Calculated properties

Calculations on the reaction RuCp2* + O* → Ru(cyclo[CCHCHCHCH])(Cp)* + OH* on Ru(10-15) with RPBE//rev-vdW-DF2 (remark: this method puts whole depositions too far uphill) yield a reaction energy with each species adsorbed separately of -1.02 eV. With rev-vdW-DF2, we obtain for CH2NH* → CH2* + NH* on Mo(111) (remark: not checked against measurements) a reaction energy with each species adsorbed separately of -0.45 eV.